Simulation summary

A surface Co atom (bonded to H and 9 Co; 0.1 Å above the adsorbate-free surface's top heavy atom) beside intact adsorbed SiH(NMe2)3 on bare Co(0001) slab (adsorption density 1.19 nm⁻²) was studied in r2SCAN+rVV10 (remark: at best metastable, as a reacted form is lower), where its bonded Co–H distance equals 1.68 Å, its lower end of the Co–Co bond-length range equals 2.46 Å and its longest Co-Co bond distance equals 2.50 Å.